Calculated properties

| compound | system | functional | remark | result |
|---|---|---|---|---|
| O atom loss from gaseous InOCl to form InCl | - | B2GP-PLYP-D3(BJ)//ωB97X-D3(BJ) | not checked against measurements | bond dissociation energy D_0 2.18 eV |
| methylated a-SiO2 (SiOCH model) with 2.8 Si-CH3 and 1.4 OH per nm² | reaction O-H* + AlMe2(OiPr) → O-AlMe2* + iPrOH (AlMe2(OiPr) = isopropoxodimethylaluminium), 1.45 nm² cell, gas at 10 Pa | transition-state theory on optB88-vdW//r2SCAN+rVV10 | not checked against measurements; an upper limit; one patch of a glass that a learned potential made; the slab may have a lower form | Arrhenius activation energy for desorption of the gaseous product at 250 °C 1.39 eV; lg(k_des/s⁻¹) for gaseous product desorption, T = 250 °C 4.7 |